Simulation summary

DFT-r2SCAN gives CdNa₂SbS₄ (P4̄) a density of 3.05 g/cm³, an energy above competing phases of 133 meV/atom and a cohesive energy of 2.94 eV/atom. r2SCAN+rVV10 predicts that TaVO4 (P21212) has a density of 7.54 g/cm³ and a cohesive energy of 7.07 eV/atom. r2SCAN+rVV10 gives lithium bichromate (Li₂Cr₂O₇) (C2) a density of 2.87 g/cm³, an energy above competing phases of 22 meV/atom and a cohesive energy of 4.77 eV/atom. r2SCAN+rVV10 predicts that SnCeSe₄ (Imm2) has a density of 5.66 g/cm³, an energy above competing phases of 75 meV/atom and a cohesive energy of 4.21 eV/atom. DFT-PBE gives CsCl₂ (R3̄m) a density of 2.23 g/cm³, an energy above competing phases of 29 meV/atom and a cohesive energy of 2.57 eV/atom. DFT-r2SCAN gives AgLaSb₂ (P4/nmm) a density of 7.57 g/cm³, an energy above competing phases of -60 meV/atom, a cohesive energy of 3.82 eV/atom and a states at Fermi level of 0.17 per eV per atom. DFT-r2SCAN gives TlRh (P6₃/mmc) (non-spin-polarized) a density of 12.46 g/cm³, a cohesive energy of 3.58 eV/atom and a states at Fermi level of 0.63 per eV per atom. DFT-PBE gives CsBaVS4 (P21/m) a density of 3.26 g/cm³ and a cohesive energy of 4.33 eV/atom. DFT-r2SCAN predicts that ordered Ba₀.₅Sr₀.₅O (Fd3̄m) has a density of 5.56 g/cm³, an energy above competing phases of 23 meV/atom and a cohesive energy of 5.21 eV/atom. r2SCAN+U predicts that VCs₃Cl₂F₄ (P4/mmm) has a density of 4.17 g/cm³ and an energy above competing phases of 9 meV/atom. DFT-r2SCAN gives TaNF (C2) a density of 8.81 g/cm³, an energy above competing phases of 115 meV/atom, a cohesive energy of 6.61 eV/atom and a states at Fermi level of 0.11 per eV per atom. DFT-PBE gives Bi₂Y₄Se₃ (P3̄m1) a density of 5.87 g/cm³, an energy above competing phases of 112 meV/atom, a cohesive energy of 4.66 eV/atom and a states at Fermi level of 0.16 per eV per atom. DFT-r2SCAN gives W₂Y₅Li₃B₂₀ (Cmmm) a density of 5.58 g/cm³, a cohesive energy of 6.02 eV/atom and a states at Fermi level of 0.269 per eV per atom. DFT-r2SCAN predicts that Li4SmTl5 (P4/m) has a density of 8.88 g/cm³, an energy above competing phases of 31 meV/atom and a states at Fermi level of 0.45 per eV per atom. r2SCAN+rVV10 gives Hg₅O₃Br (P1̄) a density of 10.46 g/cm³, an energy above competing phases of 42 meV/atom and a cohesive energy of 1.90 eV/atom. DFT-r2SCAN predicts that IrRuKO₆ (P312) has a density of 5.19 g/cm³ and a cohesive energy of 4.58 eV/atom.